First-principles data

Within rev-vdW-DF2, Re_4 cluster on β-Si3N4(10-10) with 4.5 NH2 and 4.5 NH groups per nm² (most stable structure located, not reacted with the substrate) (remark: the same calculation in r2SCAN+rVV10 missed its lab check; may include a change of the surface itself; rests on an intact structure that is metastable against reacting with the surface; the program warned about an electronic state) is found to have a single-atom removal energy, referenced to an isolated adatom on the surface of 5.97 eV.